Calculated properties

rhombohedral AlNi (R3̄m, #166), started as CuPt type by LDA → mean density of states in a window of roughly ±0.2 eV centred on EF 0.400 states/eV per atom, avg. Fermi velocity vF 6.285 10⁵ m/s
B2 CdSr by PBE → mean density of states in a window of roughly ±0.2 eV centred on EF 0.730 states/eV per atom, avg. Fermi velocity vF 5.653 10⁵ m/s, shear modulus (VRH average) 14.41 GPa, E_VRH 36.09 GPa, elastic stiffness c11 36.43 GPa, elastic stiffness c12 18.19 GPa